Computed values

- Hg3SSe2 in I-4m2: Stillinger-Weber (force field) lowest ω_opt(Γ) (< 0 if imaginary) 54.64 cm-1
- Ca2BiTaO6 in P4/mmm: r²SCAN volume per atom 15.0 Å3/atom
- AgH4InO4 in P2/m: PBE+D3(BJ) electron effective mass 0.35 m_0
- Mg2InGa3O8 in R-3m, under biaxial strain of +0.8% in the (0001) plane: PBEsol (remark: doubtful) orientationally averaged effective hole mass (harmonic average) 1.526 m_0
- WC-type MoC: LDA density of states within about 0.2 eV of the Fermi energy 0.211 states/eV per atom, average v_F 5.794 10⁵ m/s
- KNaH4N2 in Pm, external pressure of 3 GPa: HSE06@PBE theoretical E_g 3.47 eV
- PbFCl-type LaOI: r²SCAN elastic constant C33 13.94 GPa, elastic constant C44 7.64 GPa, Voigt-Reuss-Hill Poisson ratio ν_VRH 0.200
- NaZn13 in Fm-3c: BLYP density of states within about 0.4 eV of the Fermi energy 0.149 states/eV per atom
- Ta2O5 in C2/m, -1% biaxial strain in the (001) plane: LDA (remark: doubtful) orientationally averaged effective hole mass (harmonic average) 1.056 m_0
- Co2PdSi6 in P-3m1: PBE mass density 5.221 g/cc, average nearest-neighbor distance ⟨d_NN⟩ 2.311 Å, a-axis lattice constant 3.852 Å, cell length c 9.723 Å, avg. NN distance at the Pd site (8 neighbors) 2.493 Å
- Ca3ZnO4 in Pm-3m: LDA (remark: doubtful: it includes the strain energy of another functional's geometry) formation enthalpy -2.97 eV/atom
- NbMo2TaS8 in Imm2: PBE+D3(BJ) volume per atom 18.0 Å3/atom